Simulation summary

Formula	Space group	System	Method	¹⁷O isotropic hyperfine coupling constant [MHz]	¹⁷O dipolar hyperfine coupling T (A∥ = a_iso + 2T) [MHz]	¹⁷O quadrupolar coupling constant C_Q [MHz]	Spin density integrated over the atom's Voronoi cell [electrons]
α-Al2O3	R-3c	La on Al's site next to Zr on Al's site, charge 0, spin 1/2, about C3 symmetry, nucleus: O with 4 Al at 1.85 to 1.99 Å, 3.47 Å from the atom with the most spin, mean of 3 alike	DD-PBE0 on HSE06 geometries	-1.37	-0.42	2.24	0.006